DFT (r2SCAN) gives Cu8Sb (I4/mmm, no. 139) a Bader volume averaged over Cu sites of 11.9 Å³ and a Bader volume averaged over Sb sites of 18.6 Å³. DFT (r2SCAN) gives Dy7Co4InGe12 (P4/m, no. 83) a Bader volume averaged over Dy sites of 16.6 Å³, a Bader volume averaged over Co sites of 13.9 Å³, a Bader volume averaged over In sites of 26.2 Å³ and a Bader volume averaged over Ge sites of 20.5 Å³. DFT (r2SCAN) gives TaNbSb4 (Cm, no. 8) a Bader volume averaged over Ta sites of 16.4 Å³, a Bader volume averaged over Nb sites of 15.9 Å³ and a Bader volume averaged over Sb sites of 26.2 Å³. r²SCAN+rVV10 gives La4CBiTe (Cmcm, no. 63) a Bader volume averaged over La sites of 25.8 Å³, a Bader volume averaged over C sites of 16.8 Å³, a Bader volume averaged over Bi sites of 48.2 Å³ and a Bader volume averaged over Te sites of 44.9 Å³. DFT (r2SCAN) predicts that La5Zn2Ga5 (C2/m, no. 12) has a Bader volume averaged over La sites of 25.1 Å³, a Bader volume averaged over Zn sites of 20.1 Å³ and a Bader volume averaged over Ga sites of 28.1 Å³. DFT (r2SCAN) predicts that RhPd4Pt15 (P4/mmm, no. 123) has a Bader volume averaged over Rh sites of 13.3 Å³, a Bader volume averaged over Pd sites of 13.5 Å³ and a Bader volume averaged over Pt sites of 15.7 Å³. r²SCAN+rVV10 gives NaIn2PaSe4 (P2/m, no. 10) a Bader volume averaged over Na sites of 9.4 Å³, a Bader volume averaged over In sites of 28.3 Å³, a Bader volume averaged over Pa sites of 20.5 Å³ and a Bader volume averaged over Se sites of 34.4 Å³. DFT (r2SCAN) gives Co5Ir (Amm2) a Bader volume averaged over Co sites of 10.5 Å³ and a Bader volume averaged over Ir sites of 15.9 Å³.